Computed values

Task: estimate the harmonic transition-state theory on optB88-vdW//rev-vdW-DF2 result for O* + HI* → I* + OH* on Rh(111) (remark: the same calculation in rev-vdW-DF2 missed its lab check on barriers; a lower minimum lies just before the saddle).
Answer: log10 of the forward rate constant in s⁻¹ at 200 °C, per site at unit coverages 12.4, log10 of the forward rate constant in s⁻¹ at 300 °C, per site at unit coverages 12.4 and log10 of the forward rate constant in s⁻¹ at 400 °C, per site at unit coverages 12.3

Task: estimate the harmonic transition-state theory on optB88-vdW//rev-vdW-DF2 result for the reaction MoN* → Mo* + N* on Mo(111) (remark: the same calculation in rev-vdW-DF2 missed its lab check on barriers).
Answer: 200 °C forward rate constant, log10(k/s⁻¹) 4.7, 300 °C forward rate constant, log10(k/s⁻¹) 6.2, 400 °C forward rate constant, log10(k/s⁻¹) 7.2 and 300 °C reverse rate constant per site at unit coverages, log10(k/s⁻¹) 3.6

Task: estimate the harmonic transition-state theory on RPBE//rev-vdW-DF2 result for splitting of Co(CH3)Cl* into co-products CoCl* and CH3* on the (0001) face of cobalt.
Answer: 200 °C forward rate constant, log10(k/s⁻¹) 7.6, 300 °C forward rate constant, log10(k/s⁻¹) 8.5, 400 °C forward rate constant, log10(k/s⁻¹) 9.2 and 300 °C reverse rate constant per site at unit coverages, log10(k/s⁻¹) 6.6

Q: What does harmonic transition-state theory on optB88-vdW//rev-vdW-DF2 give for the reaction step from RuCl2(CO)3* and Si(CH3)3* to RuCl(CO)3* and SiCl(CH3)3* on the Ru(0001) facet (remark: the same calculation in rev-vdW-DF2 missed its lab check on barriers; an earlier saddle may be higher)?
A: The log10 of the forward rate constant in s⁻¹ at 200 °C, per site at unit coverages is -2.9, the log10 of the forward rate constant in s⁻¹ at 300 °C, per site at unit coverages is -0.3, the log10 of the forward rate constant in s⁻¹ at 400 °C, per site at unit coverages is 1.6 and the 300 °C reverse rate constant per site at unit coverages, log10(k/s⁻¹) is 1.7.

Q: What does harmonic transition-state theory on rev-vdW-DF2 give for COH(a) → OH(a) + C(a) on the Si-terminated (111) face of the C54 polymorph of TiSi2 (remark: this method missed its lab check on barriers)?
A: The 200 °C forward rate constant, log10(k/s⁻¹) is 10.1, the 300 °C forward rate constant, log10(k/s⁻¹) is 10.5 and the 400 °C forward rate constant, log10(k/s⁻¹) is 10.8.

Q: What does harmonic transition-state theory on r²SCAN+rVV10//rev-vdW-DF2 give for surface decomposition of CH3I* to CH3* + I* on the Si termination of NbSi2(10-12) (remark: the same calculation in rev-vdW-DF2 missed its lab check on barriers)?
A: The 200 °C forward rate constant, log10(k/s⁻¹) is 4.9, the 300 °C forward rate constant, log10(k/s⁻¹) is 6.3, the 400 °C forward rate constant, log10(k/s⁻¹) is 7.2, the 300 °C reverse rate constant per site at unit coverages, log10(k/s⁻¹) is -10.1 and the log10 of the reactive sticking coefficient at 300 °C is -3.0.

Task: estimate the harmonic transition-state theory on rev-vdW-DF2 result for the surface step Al(C2H5)3F* + IrF5* → Al(C2H5)2F* + Ir(C2H5)F5* on the Al/Ir-terminated (110) face of IrAl (remark: this method missed its lab check on barriers; a bond is so stretched that an adsorbate may be little more than its pieces; a lower path, on which other bonds change too, may exist; a lower minimum lies just before the saddle; only an estimate, as no saddle converged; further bonds break past the saddle).
Answer: log10 of the forward rate constant in s⁻¹ at 200 °C, per site at unit coverages -8.8, log10 of the forward rate constant in s⁻¹ at 300 °C, per site at unit coverages -4.7 and log10 of the forward rate constant in s⁻¹ at 400 °C, per site at unit coverages -1.9

Task: estimate the harmonic transition-state theory on r²SCAN+rVV10//rev-vdW-DF2 result for the H-loss step CH3NH2* → CH2NH2* + H* on the ScSi(010) slab (Sc/Si-terminated, bulk cell edges c < a < b) (remark: the same calculation in rev-vdW-DF2 missed its lab check on barriers; the program warned about an electronic state).
Answer: 200 °C forward rate constant, log10(k/s⁻¹) 0.6, 300 °C forward rate constant, log10(k/s⁻¹) 2.5 and 400 °C forward rate constant, log10(k/s⁻¹) 3.9

Task: estimate the harmonic transition-state theory on r²SCAN+rVV10//rev-vdW-DF2 result for surface decomposition of SiClF2* to SiF2* + Cl* on the Si termination of TaSi2(10-12) (remark: the same calculation in rev-vdW-DF2 missed its lab check on barriers).
Answer: 200 °C forward rate constant, log10(k/s⁻¹) 9.4, 300 °C forward rate constant, log10(k/s⁻¹) 9.9, 400 °C forward rate constant, log10(k/s⁻¹) 10.3 and 300 °C reverse rate constant per site at unit coverages, log10(k/s⁻¹) 8.4

Q: What does harmonic transition-state theory on optB88-vdW//rev-vdW-DF2 give for surface decomposition of CH2N* to HCN* + H* on the Al termination of Al3Ti(110) (remark: the same calculation in rev-vdW-DF2 missed its lab check on barriers)?
A: The 200 °C forward rate constant, log10(k/s⁻¹) is 2.0, the 300 °C forward rate constant, log10(k/s⁻¹) is 3.9, the 400 °C forward rate constant, log10(k/s⁻¹) is 5.2 and the 300 °C reverse rate constant per site at unit coverages, log10(k/s⁻¹) is 8.2.

Task: estimate the harmonic transition-state theory on RPBE//rev-vdW-DF2 result for the dissociation of adsorbed Al(CH3CH(CH2)CH3)Br2 into adsorbed Al(CH3CH(CH2)CH3)Br and Br on Al/Sc-terminated Al3Sc(111).
Answer: 200 °C forward rate constant, log10(k/s⁻¹) 11.3, 300 °C forward rate constant, log10(k/s⁻¹) 11.4, 400 °C forward rate constant, log10(k/s⁻¹) 11.5, 300 °C reverse rate constant per site at unit coverages, log10(k/s⁻¹) 9.5 and log10 of the reactive sticking coefficient at 300 °C -0.4

Q: What does harmonic transition-state theory on RPBE//rev-vdW-DF2 give for the Al(CH3)2Br* → Al(CH3)Br* + CH3* reaction on aluminum-terminated γ-TiAl(110) (remark: the saddle has no imaginary mode on a rigid slab)?
A: The 200 °C forward rate constant, log10(k/s⁻¹) is 12.4, the 300 °C forward rate constant, log10(k/s⁻¹) is 12.4, the 400 °C forward rate constant, log10(k/s⁻¹) is 12.4, the 300 °C reverse rate constant per site at unit coverages, log10(k/s⁻¹) is 9.9 and the log10 of the reactive sticking coefficient at 300 °C is -1.4.

Q: What does harmonic transition-state theory on optB88-vdW//rev-vdW-DF2 give for the reaction Ti(N(CH3)2)2(NH2)(Cp)* → Ti(N(CH3)2)2(Cp)* + NH2* on N/Ti-terminated TiN(100) (remark: the same calculation in rev-vdW-DF2 missed its lab check on barriers)?
A: The 200 °C forward rate constant, log10(k/s⁻¹) is 2.2, the 300 °C forward rate constant, log10(k/s⁻¹) is 4.0, the 400 °C forward rate constant, log10(k/s⁻¹) is 5.3 and the 300 °C reverse rate constant per site at unit coverages, log10(k/s⁻¹) is 3.4.

Q: What does harmonic transition-state theory on r²SCAN+rVV10//rev-vdW-DF2 give for the Cl-elimination step SiCl3N(C(CH3)(NCH3))(CH3)(ad) → SiCl2N(C(CH3)(NCH3))(CH3)(ad) + Cl(ad) on the Co/Si termination of CoSi(100) (remark: the same calculation in rev-vdW-DF2 missed its lab check on barriers; a lower, chelated state may have been missed; DFT didn't follow the whole path; the slab's lower magnetic state isn't used)?
A: The 200 °C forward rate constant, log10(k/s⁻¹) is 9.7, the 300 °C forward rate constant, log10(k/s⁻¹) is 10.2 and the 400 °C forward rate constant, log10(k/s⁻¹) is 10.5.

Q: What does harmonic transition-state theory on rev-vdW-DF2 give for the elementary step RhCl(ads) → Rh(ads) + Cl(ads) on the Si-terminated (011) surface of MnP-type RhSi (axes b < a < c) (remark: this method missed its lab check on barriers)?
A: The 200 °C forward rate constant, log10(k/s⁻¹) is 9.7, the 300 °C forward rate constant, log10(k/s⁻¹) is 10.2, the 400 °C forward rate constant, log10(k/s⁻¹) is 10.5 and the 300 °C reverse rate constant per site at unit coverages, log10(k/s⁻¹) is 10.7.

Task: estimate the harmonic transition-state theory on rev-vdW-DF2 result for the reaction Ir(C2H4)(Cp)* → Ir(Cp)* + C2H4* on Ir(211) (remark: this method missed its lab check on barriers).
Answer: 200 °C forward rate constant, log10(k/s⁻¹) 11.1, 300 °C forward rate constant, log10(k/s⁻¹) 11.5, 400 °C forward rate constant, log10(k/s⁻¹) 11.9 and 300 °C reverse rate constant per site at unit coverages, log10(k/s⁻¹) 2.4

Q: What does harmonic transition-state theory on optB88-vdW//rev-vdW-DF2 give for Mo(NH)Cl3(ad) → MoNCl3(ad) + H(ad) on β-Mo2N(001) (Mo/N-terminated) (remark: the same calculation in rev-vdW-DF2 missed its lab check on barriers; the program warned about an electronic state)?
A: The 200 °C forward rate constant, log10(k/s⁻¹) is 3.0, the 300 °C forward rate constant, log10(k/s⁻¹) is 4.8 and the 400 °C forward rate constant, log10(k/s⁻¹) is 6.0.

Q: What does harmonic transition-state theory on optB88-vdW//rev-vdW-DF2 give for CH3CHCH* → CH3CCH* + H* on Al/Ni-terminated NiAl(110) (remark: the same calculation in rev-vdW-DF2 missed its lab check on barriers)?
A: The 200 °C forward rate constant, log10(k/s⁻¹) is 6.2, the 300 °C forward rate constant, log10(k/s⁻¹) is 7.4, the 400 °C forward rate constant, log10(k/s⁻¹) is 8.2 and the 300 °C reverse rate constant per site at unit coverages, log10(k/s⁻¹) is 4.3.

Task: estimate the harmonic transition-state theory on RPBE//rev-vdW-DF2 result for the elementary step WO2Cl2* + SiI3* → WO2Cl* + SiClI3* on Si-terminated tetragonal WSi2(112) (remark: only an estimate, as no saddle converged; further bonds break past the saddle).
Answer: log10 of the forward rate constant in s⁻¹ at 200 °C, per site at unit coverages -3.7, log10 of the forward rate constant in s⁻¹ at 300 °C, per site at unit coverages -0.9 and log10 of the forward rate constant in s⁻¹ at 400 °C, per site at unit coverages 1.1

Q: What does harmonic transition-state theory on r²SCAN+rVV10//rev-vdW-DF2 give for dissociation of adsorbed CH2NCH into adsorbed CH2NC and an adsorbed H atom on Ni-terminated δ-Ni2Si(100) (axes b < a < c) (remark: the same calculation in rev-vdW-DF2 missed its lab check on barriers)?
A: The 200 °C forward rate constant, log10(k/s⁻¹) is 4.3, the 300 °C forward rate constant, log10(k/s⁻¹) is 5.7, the 400 °C forward rate constant, log10(k/s⁻¹) is 6.7 and the 300 °C reverse rate constant per site at unit coverages, log10(k/s⁻¹) is 4.9.

Task: estimate the harmonic transition-state theory on r²SCAN+rVV10//rev-vdW-DF2 result for the reaction H2O* → OH* + H* on Al/Rh-terminated RhAl(110) (remark: the same calculation in rev-vdW-DF2 missed its lab check on barriers).
Answer: 200 °C forward rate constant, log10(k/s⁻¹) 8.0, 300 °C forward rate constant, log10(k/s⁻¹) 8.7, 400 °C forward rate constant, log10(k/s⁻¹) 9.2, 300 °C reverse rate constant per site at unit coverages, log10(k/s⁻¹) 1.8 and log10 of the reactive sticking coefficient at 300 °C -1.6

Task: estimate the harmonic transition-state theory on rev-vdW-DF2 result for the dissociation of adsorbed C2H5 into adsorbed CH3 and CH2 on the Al-terminated Al3Ta(110) surface (remark: this method missed its lab check on barriers).
Answer: 200 °C forward rate constant, log10(k/s⁻¹) -7.6, 300 °C forward rate constant, log10(k/s⁻¹) -4.0, 400 °C forward rate constant, log10(k/s⁻¹) -1.4 and 300 °C reverse rate constant per site at unit coverages, log10(k/s⁻¹) -3.6

Task: estimate the harmonic transition-state theory on rev-vdW-DF2 result for SiCl3CH3* → SiCl2CH3* + Cl* on Ni/Si-terminated NiSi(111) (remark: this method missed its lab check on barriers).
Answer: 200 °C forward rate constant, log10(k/s⁻¹) 5.9, 300 °C forward rate constant, log10(k/s⁻¹) 7.0, 400 °C forward rate constant, log10(k/s⁻¹) 7.8, 300 °C reverse rate constant per site at unit coverages, log10(k/s⁻¹) -4.7 and log10 of the reactive sticking coefficient at 300 °C -5.5

Q: What does harmonic transition-state theory on rev-vdW-DF2 give for the dissociation of SiH2N(C(CH3)(NCH3))(CH3)* into Me-amd* and SiH2* on Ni(111) (Me-amd: N,N'-dimethylacetamidinate) (remark: this method missed its lab check on barriers)?
A: The 200 °C forward rate constant, log10(k/s⁻¹) is 10.0, the 300 °C forward rate constant, log10(k/s⁻¹) is 10.6, the 400 °C forward rate constant, log10(k/s⁻¹) is 11.0 and the 300 °C reverse rate constant per site at unit coverages, log10(k/s⁻¹) is 9.7.

Task: estimate the harmonic transition-state theory on rev-vdW-DF2 result for CH3NH* → CH2NH* + H* on Co/Si-terminated CoSi2(110) (remark: this method missed its lab check on barriers).
Answer: 200 °C forward rate constant, log10(k/s⁻¹) 3.4, 300 °C forward rate constant, log10(k/s⁻¹) 5.0, 400 °C forward rate constant, log10(k/s⁻¹) 6.1 and 300 °C reverse rate constant per site at unit coverages, log10(k/s⁻¹) 8.1

Task: estimate the harmonic transition-state theory on RPBE//rev-vdW-DF2 result for H loss from CH3CHC* to give CH2CHC* and H* on the Si-terminated (210) facet of TiSi (axis convention b < c < a).
Answer: 200 °C forward rate constant, log10(k/s⁻¹) 6.5, 300 °C forward rate constant, log10(k/s⁻¹) 7.5, 400 °C forward rate constant, log10(k/s⁻¹) 8.2 and 300 °C reverse rate constant per site at unit coverages, log10(k/s⁻¹) 9.8